Ta4Fe6O19 (space group P-31m, no. 162) by r2SCAN, by a search for non-collinear orders -> net moment with spins free to turn 0.00 μB per formula unit
ReYNSeF2 (space group P-1, no. 2) by r2SCAN+rVV10 -> density 7.68 g/cm³, energy above competing phases 100 meV/atom, cohesive energy 5.91 eV/atom
ZrCr2Se5 (space group Cmc2_1, no. 36) by r2SCAN+rVV10 -> volume 22.2 Å³/atom
BiOF (space group Pbcm, no. 57) by r²SCAN -> net moment 0.00 μB/atom
KYMo3O8 (space group R-3m) by r2SCAN+rVV10 -> shear modulus 51.7 GPa, Young's modulus 136 GPa
Pd2AgS3 (space group P-3m1, no. 164) by GW (G0W0@r2SCAN) -> calculated band gap 0.36 eV
TaFe2Cu2AgCs2Se8 (space group P2, no. 3) by HSE -> calculated band gap 1.40 eV
ZnS (space group P6_422, no. 181) by r²SCAN -> calculated band gap 2.15 eV; vs experimental value: ZnS (phase not stated): band gap = 3.54 eV (300 K, direct)
MoAlFe2O6 (space group R3, no. 146) by HSE -> largest atomic moment 3.90 μB, magnetisation 0.82 T
AlScCO (space group R-3m, no. 166) by r2SCAN+rVV10 -> density 3.60 g/cm³, energy above competing phases 14 meV/atom, cohesive energy 6.57 eV/atom
InBiO3 (space group P-1, no. 2) by r²SCAN -> energy of formation -1.54 eV/atom
CuSrO2 (space group P4_2/mmc, no. 131) by r2SCAN+U -> energy of formation -1.95 eV/atom
TiAgLi4Si2O9 (space group P4mm, no. 99) by r²SCAN -> largest atomic moment 0.39 μB, magnetisation 0.00 T, lead of parallel spins over the best other order -65.9 meV per magnetic atom
perovskite CrSrO3 by r²SCAN -> energy of formation -2.68 eV/atom
Zr2Sc2O7 (space group Amm2, no. 38) by r²SCAN -> shear modulus 82 GPa, Young's modulus 217 GPa
Co3Te4 (space group Fd-3m, no. 227) by r²SCAN -> energy of formation -0.09 eV/atom